First-principles data

crystal, space group, case, functional, remark, result
V-Ru compound VRu₃, #221, -, DFT (PBEsol), -, bulk modulus 308 GPa
La₂NBi, #129, -, rSCAN, -, density of states within about 0.2 eV of the Fermi energy 0.082 states/eV per atom
Mn₂LaSi₂N, #65, -1% uniaxial strain along [100], DFT (PBEsol), -, volume per atom 13.8 Å³/atom
Zr3HfCN3, P4/mmm, -, DFT (PBEsol), -, density of states within about 0.2 eV of the Fermi energy 0.291 states/eV per atom
C₇H₆N₂, #4, at 1 GPa, HSE06+D3, -, electron effective mass 2.67 mₑ
MgAg2SiS2TeSe, Cc, -, TM, -, electron effective mass 0.60 mₑ
Cr-Sn compound Cr₇Sn, #139, -, SevenNet-0 (machine-learned potential), doubtful: it relaxed to a cell whose proportions differ from the given one's by over 8%, bulk modulus 183 GPa
C₅H₈F₄N₂O, #15, at 0.5 GPa, DD-RSH-CAM, -, computed Eg 9.97 eV
C₉H₅N, #2, at 1.5 GPa, r2SCAN+D3(BJ), -, "computed direct gap Eg,dir 3.070 eV"
HfScNO₂, #24, +1% biaxial strain in the (001) plane, HSE06 hybrid DFT, -, electron effective mass 0.62 mₑ
zirconium niobium palladium antimonide (ZrNbPd₁₂Sb₂), #139, +1.6% uniaxial strain along [100], r2SCAN meta-GGA, -, "density of states within about 0.4 eV of the Fermi energy 0.459 states/eV per atom; elastic strain energy 1.463 meV/atom; σ (uniaxial, tension positive) 1.913 GPa"
Ag₂SiSe₃, #14, -, MACE-MPA-0 (machine-learned potential), -, bulk modulus 30 GPa
La-Y-In compound LaY₄In₅, #123, -, WC, -, density of states within about 0.2 eV of the Fermi energy 0.561 states/eV per atom
scandium vanadium oxide (ScVO₃), #62, +0.5% uniaxial strain along [010], HSE06 hybrid DFT, -, longest center-to-vertex distance in the O coordination polyhedron 2.392 Å
HgGe₂O₅, #2, -, DFT (PBEsol), -, harmonic mean of the directional hole effective masses 2.907 mₑ
C₈H₆Br₄, #2, -, EV93, doubtful, harmonic mean of the directional hole effective masses 2.435 mₑ